[r2SCAN+rVV10] a free-standing (110) film of 6 cation layers cut from tetragonal (P42/nmc) ZrO2, indexed on a 3.6 × 3.6 × 5.2 Å cell, 2×1 cell, bare, held to its symmetry (remark: not checked against measurements; keeps its phase only while its symmetry is held): energy relative to the most stable structure found for this film = 132 meV per cation
[r2SCAN+rVV10] isolated slab with 8 metal-atom layers built from bulk ferroelectric Pca21 Hf0.5Zr0.5O2 in the (101) orientation, unpassivated surfaces, +3% equibiaxial strain, polar direction c, Hf and Zr ordered in alternate layers (remark: not checked against measurements; includes the effect of the field from its faces' net charge; it may have no barrier to the lower form; only metastable): energy relative to the most stable structure found for this film = 37 meV per cation